DFT results

Q: What does GGA-PBEsol give for Cd2Pb3S5 in R-3m (remark: doubtful)?
A: The electron band mass is 0.19 m_0.

Task: estimate the r²SCAN result for CdPb2Se2Te in P-3m1 (remark: doubtful).
Answer: electron band mass 0.22 m_0

Task: estimate the GLLB-SC result for magnesite (magnesium carbonate) in R-3c ((0001) plane strained biaxially by +1.5%, remaining dimensions unchanged).
Answer: electron band mass 1.72 m_0

Q: What does r2SCAN+rVV10 give for TiGe2O6 in P-31m?
A: The electron band mass is 1.32 m_0.